According to r²SCAN+rVV10, Na2TlCl3 in Pmc21 has an average net Bader charge per Na atom of 0.88 e, an average net Bader charge per Tl atom of 0.72 e and an average net Bader charge per Cl atom of -0.82 e.
According to DFT (r2SCAN), AgGa2Pt2 in P4/mbm, no. 127 has an average net Bader charge per Pt atom of -0.88 e, an average net Bader charge per Ag atom of 0.16 e and an average net Bader charge per Ga atom of 0.80 e.